Simulation summary

compound & case & theory & remark & result \\
\hline
clean Si(100)-p(2×2) with buckled dimers & surface Si atom (bonded to 3 Si, and to C of the adsorbate; 0.3 Å below the adsorbate-free surface's top heavy atom) beside intact adsorbed acetylacetone (enol), coverage = 0.85/nm2 & PBEsol ΔSCF on r²SCAN+rVV10 geometries & at best metastable, as a reacted form is lower & Si 2p3/2 binding energy (referenced to the vacuum level of the adsorbate-free surface, calibrated to one measured line) 104.35 eV; Si 2p3/2 chemical shift referenced to the substrate's own Si 2p3/2 line 0.01 eV \\
(101) surface of α-cristobalite SiO$_2$ bearing 2.4 trimethylsiloxy and 2.4 OH groups per square nanometer & surface Si atom (bonded to O and 3 C; 1.4 Å below the surface's top heavy atom; one of 4 alike) & PBEsol ΔSCF on r²SCAN+rVV10 geometries & its lab check passed, but had no case like this; one of several forms of this termination & Si 2p3/2 XPS binding energy on the vacuum scale with single-line experimental calibration 105.64 eV; Si 2p3/2 chemical shift referenced to the substrate's own Si 2p3/2 line -1.95 eV \\